{"compound": "hydroxylated (0001) slab of wurtzite ZnO (bridging OH: 5.6 nm⁻²)", "system": "surface Zn atom (bonded to 4 O; 1.3 Å below the adsorbate-free surface's top heavy atom) beside intact adsorbed H2S, adsorbed at an areal density of 0.92/nm²", "method": "r²SCAN on r²SCAN+rVV10 geometries", "remark": "the slab has an unscreened polarization field; at best metastable, as a reacted form is lower; a bond of the surface opens", "Bader charge of Zn (ground state) [e]": 1.29, "Bader charge of Zn (with the core hole, counting its charge) [e]": 1.85}